Calculated properties

BaCl2, (10-10) film, about 14 Å thick, with Br for the outermost Cl
functional: HSE06@PBE
calculated smallest direct gap: 5.797 eV

LiAgGa₂Te₄ (I4̄, No. 82), potassium at the silver position, substitution level 1/4
functional: r²SCAN
substitution energy: -0.69 eV

ordered Ta₀.₅Nb₁.₅PN (Pm, No. 6)
functional: PBEsol
volume: 13.2 Å³/atom

ordered Mg₀.₄Zn₀.₆S (R3m, No. 160), antimony at the magnesium position (site 2 of 2), substitution level 1/8
functional: r²SCAN
substitution energy: 5.28 eV

Li₂VMoO₄ (C2/m, No. 12), (0 1 0) surface, 6.9 Å thick film
functional: PBEsol
surface energy: 1.65 J/m2

ordered Si₀.₅Ge₀.₅ (C2/c, No. 15)
functional: MACE-MPA-0 (machine-learned potential)
volume: 21.7 Å³/atom

monoclinic aluminum orthoniobate (C2/m, No. 12), (1 0 0) surface, 17.5 Å thick film
functional: r2SCAN+SOC
electron affinity: 4.33 eV

InAlO₃ (P6₃/mmc, No. 194), neutral vacant aluminum site, calculated in a cell of 30 atoms
functional: PBE
net spin moment of the cell: 2.998 μB
largest spin moment on one atom: 0.477 μB

CaMgSi (P-6m2), (11-20) surface, 4.6 Å film
functional: PET-MAD-S 1.6 (machine-learned potential)
surface energy: 0.87 J/m2

delafossite silver gallate (R3̄m, No. 166), neutral vacant gallium site, calculated in a cell of 28 atoms
functional: vdW-DF2
remark: doubtful
net spin moment of the cell: 0.349 μB
largest spin moment on one atom: 0.047 μB

WGeSi (Cmcm, No. 63), (0 0 1) surface, 4.6 Å thick film
functional: PBE
density of states within about 0.2 eV of the Fermi level: 0.838 states/eV per atom

MoFePtNi (P4mm, No. 99), (1 1 0) surface, 7.6 Å thick film
functional: PBE
work function: 4.66 eV

dicalcium stannate (Pbam, No. 55)
functional: PBEsol
remark: doubtful: it includes the strain energy of another functional's geometry
formation energy: -2.57 eV/atom

cubic strontium difluoride, (1 1 1) surface, 16.6 Å thick film
functional: HSE06@PBE
calculated smallest direct gap: 8.513 eV

Li₂Mg₄CoAu (R3̄m, No. 166), (112̄0) surface, 4.5 Å thick film
functional: PBEsol
surface energy: 0.91 J/m2

HfSn₃S₈ (R3̄m, No. 166)
functional: PBE
lattice constant a: 7.456 Å
lattice constant c: 18.13 Å

Nb₃B₂ (P4/mbm, No. 127), phosphorus at the boron position, substitution level 1/12
functional: PBE
density of states within about 0.4 eV of the Fermi level: 0.305 states/eV per atom

AuAlO₂ (R3̄m, No. 166), (112̄0) surface, 8.7 Å thick film
functional: PBEsol
ionization energy: 4.64 eV

HfCoNiSi₂ (I4̄m2, No. 119)
functional: PBE
formation energy: -0.74 eV/atom

GaBP₂ (R3m, No. 160), neutral vacant phosphorus site (next to 3 B and 1 Ga), biaxial ε∥ = +1% in (0001) ({111} in cubic indices), 28 atoms/cell
functional: PBE
largest spin moment on one atom: 0.095 μB

Hf2ZrNb2S10, Sb substituting for S (site 6 of 10) in a sheet, 10% Sb
functional: r2SCAN+SOC
remark: doubtful
work function: 5.46 eV

MnP-type platinum monosilicide, neutral vacant platinum site, calculated in a cell of 32 atoms
functional: PBEsol
mean outward shift of the defect site's first shell of neighbours: -0.104 Å
largest shift of a host atom: 0.235 Å

monoclinic zirconium(IV) oxide, (0 1 0) surface, 10.5 Å thick film
functional: r²SCAN
ionization energy: 3.73 eV

Fe2Co2Ni (C2/m), (001) surface, 5.5 Å film
functional: MEAM (force field)
surface energy: 2.28 J/m2

wurtzite MgTe (P63mc), (10-10) surface, 11.9 Å film
functional: LAK
electron affinity: 2.88 eV

ZrTi₂N₃ (Immm, No. 71), (0 1 0) surface, 4.4 Å thick film
functional: PBEsol
density of states within about 0.2 eV of the Fermi level: 0.454 states/eV per atom

β-cobalt metal, (0 0 1) surface, 8.7 Å thick film
functional: rev-vdW-DF2
net magnetic moment: 1.67 μB/atom

GaAl₅N₆ (Cm, No. 8), carbon at the nitrogen position (site 1 of 6), 8.33% C doping
functional: PBEsol
net spin moment of the cell: 1 μB
largest spin moment on one atom: 0.182 μB

MgScPtSi (P6₃mc, No. 186)
functional: PW91
calculated band gap: 0.00 eV

Al2TaNbO8 (Cm)
functional: RPBE
remark: doubtful: it includes the strain energy of another functional's geometry
energy of mixing from AlTaO4 and AlNbO4 in the C2/m structure: 0.150 meV/atom

L12 MnPt₃, (1 1 1) surface, 15.6 Å thick film
functional: r²SCAN
remark: doubtful
density of states within about 0.2 eV of the Fermi level: 0.708 states/eV per atom
spin polarisation near the Fermi level: 8.55 %

LiGaC (F4̄3m, No. 216)
functional: PET-OMAD-S (machine-learned potential)
volume: 10.0 Å³/atom